DFT results

triclinic C14H20CoN18S2 (P-1); r2SCAN+rVV10; site moments (Co): 2.55 μB